DFT results

According to SevenNet-0 (machine-learned potential), a neutral Nb vacancy (site 1 of 2) in Ti4Nb3Al9 (P4/mmm) (32-atom cell, from the pure elements) has an energy of formation of 1.4 eV.